Crystal	Symmetry	Case	lab value	Functional	Remark	Result
AsBInSb	#160	-	-	PET-MAD-S 1.6 (machine-learned potential)	-	ΔEf 0.1 eV atom⁻¹
3C-carborundum	#216	-	-	GFN1-xTB (tight binding)	-	relative total energy (P3m1 phase taken as zero) -456.4 meV per atom
GeSiO4	P21	-	-	GGA-PBEsol	-	theoretical lowest direct bandgap 4.433 eV
scandium mononitride (ScN)	#194	initialized in the NiAs-type phase	ScN (Fm-3m): band gap = 0.9 eV	PBE0	-	theoretical VBM–CBM gap 1.8 eV
CFe₃Ni	#221	-	-	r²SCAN	-	total density of states (TDOS) at EF 0.679 states/eV per atom; spin polarisation near the Fermi level -60.80 %; maximum spin magnetic moment on a single atom 2.592 μB
Fe₃MnPt₄	#139	-	-	WC	not the ground state	net magnetization 1.8 μB per atom
CaHf₂O₆Sr	#121	-	-	SevenNet-l3i5 (machine-learned potential)	-	ΔEf -3.4 eV atom⁻¹
F₁₀FeIn₂Rb	#51	-	-	PBE+U	-	V/N 15 Å³/atom
O₆Sr₂TaTi	#123	ε_[100] = -3%, uniaxial	-	GGA-PBE	-	mean density of states in a window of roughly ±0.2 eV centred on EF 0.215 states/eV per atom; energy relative to the unstrained structure 12.88 meV per atom; longitudinal stress in uniaxial tension (+) or compression (−) -10.97 GPa
GePTe₂Ti	-	2D sheet	-	GGA-PBE	-	mean density of states in a window of roughly ±0.2 eV centred on EF 0.446 states/eV per atom
L12 NbZn₃	#221	-	-	r²SCAN	-	C44 97.36 GPa; Hill-averaged Poisson ratio 0.254; polycrystalline longitudinal sound velocity 5.471 km/s; vt (polycrystal) 3.143 km/s; θD from elastic constants 422.6 K
AlO₇ScSi₂	#5	biaxial ε∥ = +1.5%, (100) plane	-	GGA-PBE	-	lattice constant a 6.274 Å; cell parameter along the b axis 8.350 Å; c-axis lattice parameter 4.704 Å; crystal density 3.315 g/cm³; average distance from each atom to its closest neighbor 1.713 Å; shortest Al–X distance (X in the first shell) 1.931 Å